DFT results

According to HSE06 ΔSCF on r²SCAN+rVV10 geometries, an N atom (in C6H16MoN3; bonded to C and Mo) of the adsorbed product of the step O-Mo(NtBu)2(NMe2)* → O-Mo(NtBu)(NMe2)(NH)* + Me2C=CH2 (earlier: Mo(NtBu)2(NMe2)2 binds at O-H and loses NMe2 as HNMe2) on (101)-oriented α-cristobalite SiO2 with a single-silanol surface concentration of 4.9 × 10¹⁴ cm⁻² (coverage 0.61 per nm²) (remark: its lab check passed, but had no case like this; the product may have lower forms) has a BE(N 1s) relative to E_vac of the surface prior to adsorption (single-line experimental calibration) of 403.35 eV.
At the r²SCAN on r²SCAN+rVV10 geometries level, an N atom (bonded to 2 H and C, and to Rh of the surface) of intact adsorbed aniline on pristine rhodium (111) substrate (coverage 1.01 per nm²) shows a Q_Bader of N (ground state) of -1.19 e, a final-state Bader charge of N, including the core-hole charge of -1.25 e and a number of electrons gained by the adsorbate on core-hole formation from Bader analysis, which overestimates the charge transfer of 0.69.
According to r²SCAN on r²SCAN+rVV10 geometries, intact adsorbed NO on TiSi2(001) (Strukturbericht C54, clean surface) (coverage 0.64 per nm²) (remark: the thin slab distorts; the surface is metastable, as it has a lower form; at best metastable, as a reacted form is lower) has a work function Φ of the adsorbate/substrate system of 4.02 eV.
At the ωB97M-V//ωB97X-D3(BJ) level, the gas-phase dissociative electron attachment e⁻ + GeH3(NEtMe) → GeH3⁻ + NEtMe (remark: not checked against measurements) shows an Eth (thermochemical, 0 K) of 1.31 eV.
At the r²SCAN+rVV10 level, the reaction MoCl5 → MoCl4* + Cl* at a full inhibitor layer of HCOOH (bound by HCOOH → CHO2* + ½ H2; 7.4 per nm²) on clean (110) surface of tungsten (1.48 nm² cell) (remark: not checked against measurements; the inhibitors move aside, over an unknown barrier) shows a reaction energy before product desorption, relative to the separated reactants of -1.49 eV.
At the RPBE//rev-vdW-DF2 level, the reaction SiF* → F* + Si* on Ru/Si-terminated CsCl-type RuSi(110) (remark: not checked against measurements) shows an energy change of the surface reaction, each species adsorbed on its own of 0.97 eV.
At the RPBE//rev-vdW-DF2 level, Ir2Si (Pnma) (remark: not checked against measurements) shows a Gibbs free energy of formation at 200 °C (harmonic approximation) of -0.459 eV/atom, a Gibbs free energy of formation at 300 °C (harmonic approximation) of -0.460 eV/atom and a Gibbs free energy of formation at 400 °C (harmonic approximation) of -0.461 eV/atom.
According to transition-state theory on ωB97M(2)//PBE0-D3(BJ), the gas-phase reaction Ga(NiPr2)3 → Ga(NHiPr)(NiPr2)2 + propene (remark: not checked against measurements) has a log10 of the HPL rate constant k∞ in s⁻¹ at 200 °C of -16.9, a log10 of the HPL rate constant k∞ in s⁻¹ at 300 °C of -11.6 and a log10 of the HPL rate constant k∞ in s⁻¹ at 400 °C of -7.9.
According to B2GP-PLYP-D3(BJ)//ωB97X-D3(BJ), the gas-phase dissociative ionization e⁻ + Zn(OH)(acac) → Zn(acac) + OH⁺ + 2 e⁻ (acac: acetylacetonato) (remark: not checked against measurements) has an Eth (thermochemical, 0 K) of 17.12 eV.
According to DD-PBE0 on HSE06 geometries, a nickel-on-hafnium substitution (NiHf) in monoclinic hafnia (P21/c) (charge +2, spin 1, about C1 symmetry, nucleus: Hf with 7 O at 2.02 to 2.33 Å, 2.33 Å from the atom with the most spin) (remark: a lower, rearranged state exists) has a net spin within the atom's Voronoi cell of -0.019 electrons.
According to rev-vdW-DF2, lone yttrium adatom on suspended monolayer 1H-TaS2 with one oxygen dopant replacing an S atom of the upper face (where it lands from above, in a periodic sheet of 48 atoms) has a work function on the side with the atom of 4.76 eV.
At the rev-vdW-DF2 level, N in place of one Si atom in the top plane of the Si-terminated tetragonal WSi2(112) surface (N relaxes off the site) (remark: this method missed its lab check on pure metals) shows a formation energy of substitutional N at the Si site relative to NH3(g) − 3/2 H2(g) and Si(s) of 1.25 eV and a segregation energy ΔE_seg referenced to a like site 4.4 Å beneath the surface (negative values favour this site) of -2.67 eV.
According to r²SCAN+rVV10, polar orthorhombic (Pca21) Hf0.5Zr0.5O2 with Gd on 6.25% of the cation sites and compensating vacancies on 1.56% of the O sites ((001) film at -1% biaxial strain, one quasi-random Hf15Zr15Gd2O63 cell, uniform polarization reversal through the tetragonal structure) (remark: not checked against measurements) has an activation barrier for ferroelectric switching of 47.8 meV per formula unit, an energy of the polarization-reversed state with respect to the starting state, for a fixed dopant arrangement of 23.0 meV per formula unit and a Ps along c (ΔP/2) of 51.3 μC cm⁻².
According to r2SCAN, platinum (Fm-3m) (in shear on (110) along [001], other stresses relaxed) (remark: a lower, probably false magnetic state was set aside) has a relative change in shear-plane spacing at 1.4% shear strain of 0.0 % and a relative change in shear-plane spacing at 3.5% shear strain of -0.2 %.
According to LDA on r²SCAN+rVV10 geometries, a substrate-free Hf0.5Zr0.5O2 film with a thickness of 8 cation layers, cut parallel to the (101) plane of the polar Pca21 crystal (polar axis c, Hf and Zr in alternate planes, 1×2 cell, with 1 × (OH⁻ added on the positive face and H⁺ added on the negative face) per 74 Å² cell) (remark: not checked against measurements; includes the effect of the field from its faces' net charge) has a surface excess energy per unit area relative to the parent crystal and gaseous H2O at 0 K, averaged over both sides of 1.680 J m⁻², an excess energy over the bulk monoclinic (P21/c) polymorph and free H2O molecules at 0 K of 525.8 meV per cation and a reaction energy relative to the bare film per pair of charges added to the surfaces, with uptake of H2O (negative if favorable) of -3.449 eV.
According to r²SCAN+rVV10, EtSH adsorbed on a free monolayer of WSe2 (coverage 0.66 per nm², intact) (remark: not checked against measurements) has an E_slab+ads − E_slab − E_ads,free of -0.33 eV.